Simulation summary

MS-PBEl gives C₂N₂S₃ (Pnma) (on the lattice of C2N2Se3) a CBM effective mass of 0.97 m₀.
MS-B86bl gives paramelaconite (Cu₄O₃) a total magnetic moment per atom of 0.3 μB per atom.
rVV10 predicts that C₁₄H₄I₆N₄ (P1̄) has an atomic volume of 18 Å3/atom.
HSE06+BSE gives Gd₂CN₂O₂ (P3̄m1) (remark: doubtful) a binding energy Eb of the lowest-energy direct exciton of 0.679 eV and a n(589 nm) with excitonic effects of 2.056.